DFT results

PBE predicts that monoclinic NiPdSi2 (space group No. 11) has an energy of formation of -0.50 eV/atom.

In experiments on unstrained TlBr (Pm-3m), the smallest direct gap is 3.02 eV. GW (G₀W₀@LDA) predicts that rock-salt TlBr (space group Fm-3m) (+1.2% uniaxial strain along [001]) has a calculated smallest direct gap of 3.173 eV.

PET-OMAD-S+D3(BJ) (machine-learned potential) predicts that monoclinic Nb2PtS10Sn2 (space group No. 8) (+4.5% [001]/[010] shear strain) has an energy relative to the unstrained cell of 4.500 meV/atom and a shear stress of 1.550 GPa.

PBEsol+SOC gives tetragonal CsKMgSe2 (space group No. 115) (using the CsKMgTe2 cell parameters) (remark: doubtful) a hole mass (harmonic mean over directions) of 1.704 m_e.